- amorphous InGaZnO_x (In/Ga/Zn molar ratio 4/1/1), H atom (of a hydroxyl; nearest O at 0.987 and 1.89 Å; its O has Zn at 2.12 Å (which has 5 O), In at 2.18 Å (5 O), In at 2.34 Å (6 O)) at interstitial H (charge +1; as a hydroxyl; nearest metals In at 2.5 Å, Zn at 2.5 Å, In at 2.6 Å, In at 2.8 Å and In at 3.0 Å): LAK on r2SCAN geometries (remark: such values missed their lab check, which had only other elements; a learned potential made the glass) quadrupole coupling C_Q of ²H 0.232 MHz, field-gradient asymmetry η 0.06
- In-Ga-O in the amorphous phase (In:Ga at. ratio 1:5), H atom (of a hydroxyl; nearest O at 0.972 and 1.96 Å; its O has Ga at 1.87 Å (which has 4 O), Ga at 2.06 Å (5 O)) at interstitial H (charge +1; as a hydroxyl; nearest metals Ga at 2.4 Å, Ga at 2.5 Å, Ga at 2.6 Å, Ga at 2.8 Å and Ga at 3.1 Å): LAK on r2SCAN geometries (remark: such values missed their lab check, which had only other elements; a learned potential made the glass; includes a lasting rearrangement of the glass) quadrupole coupling C_Q of ²H 0.267 MHz, field-gradient asymmetry η 0.07